Simulation summary

formula  space group  functional  result
CaPdPt$_2$  R$\bar{3}$m, rhombohedral  DFT (r2SCAN)  Pd 4d orbital occupancy per atom 9.4; mean energy of the filled palladium 4d states measured from the Fermi level -2.80 eV; Pt 5d orbital occupancy per atom 9.1; mean energy of the filled platinum 5d states measured from the Fermi level -3.23 eV
ZrNiRhPd  Pmmm, orthorhombic  DFT (r2SCAN)  Pd 4d orbital occupancy per atom 9.2; mean energy of the filled palladium 4d states measured from the Fermi level -3.60 eV
Ca$_2$FeB$_{10}$  Pbam, orthorhombic  DFT (r2SCAN)  Fe 3d orbital occupancy per atom 6.5; mean energy of the filled iron 3d states measured from the Fermi level -3.15 eV; B 2p orbital occupancy per atom 2.6; mean energy of the filled boron 2p states measured from the Fermi level -4.46 eV
Mn4Ga2CN  P-3m1  DFT (r2SCAN)  Mn 3d orbital occupancy per atom 5.5; mean energy of the filled manganese 3d states measured from the Fermi level -3.09 eV; Ga 4s orbital occupancy per atom 1.2; mean energy of the filled gallium 4s states measured from the Fermi level -6.85 eV; Ga 4p orbital occupancy per atom 2.3; mean energy of the filled gallium 4p states measured from the Fermi level -3.74 eV
Sc$_2$HfNbN$_4$  P2/m, monoclinic  DFT (r2SCAN)  Sc 3d orbital occupancy per atom 1.5; mean energy of the filled scandium 3d states measured from the Fermi level -4.25 eV; Hf 5d orbital occupancy per atom 2.2; mean energy of the filled hafnium 5d states measured from the Fermi level -4.86 eV; Nb 4d orbital occupancy per atom 3.4; mean energy of the filled niobium 4d states measured from the Fermi level -4.01 eV
ScCuZn$_{11}$  C2/m, monoclinic  DFT (r2SCAN)  Sc 3d orbital occupancy per atom 2.4; mean energy of the filled scandium 3d states measured from the Fermi level -1.52 eV; Cu 3d orbital occupancy per atom 9.8; mean energy of the filled copper 3d states measured from the Fermi level -3.55 eV; Zn 3d orbital occupancy per atom 10; mean energy of the filled zinc 3d states measured from the Fermi level -7.77 eV
Cs$_2$Sc$_2$NpTe$_6$  C2/m, monoclinic  r2SCAN+rVV10  Cs 5p orbital occupancy per atom 6.0; centroid of the occupied Cs 5p PDOS (E$_{VBM}$ = 0) -8.67 eV; Sc 3d orbital occupancy per atom 1.6; Np 6d orbital occupancy per atom 2.4; Np 5f orbital occupancy per atom 4.0; centroid of the occupied Np 5f PDOS (E$_{VBM}$ = 0) -0.80 eV
KLu$_5$S$_8$  C2/m, monoclinic  r2SCAN+rVV10  K 3p orbital occupancy per atom 6.0; centroid of the occupied K 3p PDOS (E$_{VBM}$ = 0) -13.38 eV; Lu 5d orbital occupancy per atom 1.9; Lu 4f orbital occupancy per atom 14; centroid of the occupied Lu 4f PDOS (E$_{VBM}$ = 0) -3.60 eV; S 3p orbital occupancy per atom 4.8
SrPt3Rh4O12  Im-3  DFT (r2SCAN)  Pt 5d orbital occupancy per atom 8.0; mean energy of the filled platinum 5d states measured from the Fermi level -2.76 eV; Rh 4d orbital occupancy per atom 7.2; mean energy of the filled rhodium 4d states measured from the Fermi level -2.80 eV; O 2p orbital occupancy per atom 4.9; mean energy of the filled oxygen 2p states measured from the Fermi level -4.66 eV
SnTaS4  C2/m  r2SCAN+rVV10  Sn 5s orbital occupancy per atom 1.4; mean energy of the filled tin 5s states measured from the Fermi level -7.56 eV; Sn 5p orbital occupancy per atom 1.9; Ta 5d orbital occupancy per atom 3.5; S 3p orbital occupancy per atom 4.5; mean energy of the filled sulfur 3p states measured from the Fermi level -3.48 eV
ULa2Na3S6  C2/m  DFT (r2SCAN)  La 5d orbital occupancy per atom 1.7; La 4f orbital occupancy per atom 0.2; centroid of the occupied La 4f PDOS (E$_{VBM}$ = 0) -2.98 eV; U 6d orbital occupancy per atom 1.9; U 5f orbital occupancy per atom 3.1; centroid of the occupied U 5f PDOS (E$_{VBM}$ = 0) -0.30 eV
ZrCu$_9$  C2/m, monoclinic  DFT (r2SCAN)  Zr 4d orbital occupancy per atom 3.4; mean energy of the filled zirconium 4d states measured from the Fermi level -2.71 eV; Cu 3d orbital occupancy per atom 9.8; mean energy of the filled copper 3d states measured from the Fermi level -3.13 eV
Mg$_4$Ag$_5$Au  C2/m, monoclinic  DFT (r2SCAN)  Ag 4d orbital occupancy per atom 9.9; mean energy of the filled silver 4d states measured from the Fermi level -5.21 eV; Au 5d orbital occupancy per atom 9.8; mean energy of the filled gold 5d states measured from the Fermi level -4.94 eV
Zr$_6$NbIn$_5$  Cmmm, orthorhombic  DFT (r2SCAN)  Zr 4d orbital occupancy per atom 3.1; mean energy of the filled zirconium 4d states measured from the Fermi level -1.55 eV; Nb 4d orbital occupancy per atom 4.3; mean energy of the filled niobium 4d states measured from the Fermi level -1.33 eV; In 5s orbital occupancy per atom 1.1; mean energy of the filled indium 5s states measured from the Fermi level -6.13 eV
Ru$_2$FeSi  Fm$\bar{3}$m, cubic  DFT (r2SCAN)  Ru 4d orbital occupancy per atom 7.5; mean energy of the filled ruthenium 4d states measured from the Fermi level -2.86 eV; Fe 3d orbital occupancy per atom 6.4; mean energy of the filled iron 3d states measured from the Fermi level -3.72 eV; Si 3p orbital occupancy per atom 2.8; mean energy of the filled silicon 3p states measured from the Fermi level -4.70 eV
FePtP  P4/nmm, tetragonal  DFT (r2SCAN)  Fe 3d orbital occupancy per atom 6.9; mean energy of the filled iron 3d states measured from the Fermi level -2.49 eV; Pt 5d orbital occupancy per atom 8.9; mean energy of the filled platinum 5d states measured from the Fermi level -3.81 eV; P 3p orbital occupancy per atom 3.6; mean energy of the filled phosphorus 3p states measured from the Fermi level -5.80 eV